When Lu2Sc2S4BrCl3 in Fmm2 is calculated with SCAN+rVV10, the formation energy is -2.4 eV per atom.